First-principles data

Task: estimate the DFT (PBEsol) result for neutral boron in an interstitial position (Bᵢ) in δ-HfN (32 atoms per supercell).
Answer: maximum host-atom displacement Δr_max 1.488 angstrom

Task: estimate the HSE06+D3(BJ) result for 2H-PbI₂ in P3̄m1.
Answer: calculated electronic band gap 2.89 eV
As measured, it has a band gap of 2.6 eV (300 K).

Task: estimate the DFT (PBE) result for CdInAlO₄ in R3m (remark: doubtful).
Answer: static ε_r 10.8

Task: estimate the DFT (PBE) result for a neutral Ga vacancy in GaSb in P3m1 (36-atom cell) (remark: doubtful).
Answer: net spin magnetic moment per cell 0.009 μ_B and largest atomic spin magnetic moment 0.001 μ_B

Task: estimate the MACE-MPA-0 (machine-learned potential) result for h-MgO(0001) surface (12.7 Å thin film).
Answer: surface energy per unit area 0.76 J/m²
As measured, MgO (Fm-3m) has a surface energy of 1.2 J/m² (experimental).

Q: What does DFT (r2SCAN) give for bismuth incorporated on the antimony sublattice (BiSb) in La₄Sb₃ in I4̄3d (1 of 12 replaced)?
A: The N(E) within ~0.4 eV of E_F is 0.926 states/eV per atom.

Task: estimate the DFT (PBEsol) result for tungsten incorporated on the chromium sublattice (WCr) in LaCrGe₃ in P6₃/mmc (25% W-doped).
Answer: lattice parameter a 6.152 angstrom, c-axis length 5.703 angstrom, mean distance between the dopant and its 6 nearest neighbours 2.557 angstrom and per-atom volume change ΔV/V_0 1.795 %

Task: estimate the DFT (PBEsol) result for Ga₄PAs₂Sb in P4̄2m.
Answer: formation energy per atom -0.25 eV per atom

Q: What does PET-OMat-S (machine-learned potential) give for Ru substituting for Fe in ScFeGe in P31m (1 in 9)?
A: The substitution energy is -0.45 eV.

Q: What does r2SCAN+D3(BJ) give for C substituting for N (next to 6 Al) in Al3GaN4 in Pm-3m (1 in 16) (remark: doubtful)?
A: The net spin magnetic moment per cell is 0.341 μ_B and the largest atomic spin magnetic moment is 0.044 μ_B.

Task: estimate the DFT-LDA result for a sheet of NiSe in P4/nmm (4-layer-thick film).
Answer: N(E) within ~0.2 eV of E_F 1.193 states/eV per atom

Q: What does DFT (PBEsol) give for In₃GaAl₂P₂As₄ in Pm?
A: The average distance from Ga to its 4 nearest neighbors is 2.446 angstrom and the average distance from In to its 4 nearest neighbors is 2.580 angstrom.

Q: What does DFT (PBEsol) give for K₂Be₂AsP in P6̄m2?
A: The lattice parameter a is 3.799 angstrom, the c-axis length is 10.22 angstrom, the crystal density is 2.627 g/cm³, the average nearest-neighbor distance ⟨d_NN⟩ is 2.577 angstrom and the closest atom–atom distance is 2.194 angstrom.

Task: estimate the DFT (PBEsol) result for tin incorporated on the scandium sublattice (SnSc) in ScInAl₂N₄ in I4̄ (1 of 4 replaced).
Answer: lattice parameter a 4.693 angstrom, c-axis length 9.146 angstrom, mean distance between the dopant and its 4 nearest neighbours 2.134 angstrom and per-atom volume change ΔV/V_0 1.184 %

Task: estimate the DFT (PBE) result for a (11-20) film of TaC (roughly 8 Å in thickness, outermost Ta sites occupied by W).
Answer: average nearest-neighbor distance ⟨d_NN⟩ 2.130 angstrom, thickness excluding van der Waals radii 5.689 angstrom and distance from a substituent to the closest unsubstituted atom of the slab 2.009 angstrom

Task: estimate the DFT (PBE) result for α-CaF₂(1 1 1) surface (9.6 Å thin film).
Answer: electron affinity 1.45 eV

Task: estimate the PET-OMat-S (machine-learned potential) result for SnPbSi3Ge5 in P1.
Answer: K_0 55 GPa

Q: What does PBE0@PBE give for Zn₃SSeTe in P3m1?
A: The calculated electronic band gap is 1.86 eV.

Task: estimate the DFT (PBE) result for the (001) surface of CoAs in Pnma (11.7 Å film).
Answer: N(E) within ~0.2 eV of E_F 0.488 states/eV per atom and largest atomic spin magnetic moment 0.001 μ_B

Q: What does PET-MAD-S 1.6 (machine-learned potential) give for neutral boron in an interstitial position (Bᵢ) in TiSi in Cmmm (supercell size: 32 atoms, chemical potential limit: Si-rich)?
A: The formation energy E_f is -0.05 eV.

Q: What does rev-vdW-DF2 give for In₆TeSe₂S₃ in Cm (remark: doubtful: it includes the strain energy of another functional's geometry)?
A: The In₂SeS–In₂TeS mixing energy (R3m endmembers as reference) is -0.986 meV atom⁻¹.

Task: estimate the DFT (PBE) result for Pb₄Hf₂TiSnO₁₂ in Imm2.
Answer: average distance from Sn to its 5 nearest neighbors 2.083 angstrom

Q: What does DFT (PBE) give for CdHg₄S₅(1 0 0) surface in I4̄m2 (8.5 Å thin film)?
A: The electron affinity is 4.84 eV.

Task: estimate the DFT (PBEsol) result for Ni₂GeSi(0 1 0) surface in Pmc2₁ (5.6 Å thin film).
Answer: N(E) within ~0.2 eV of E_F 0.618 states/eV per atom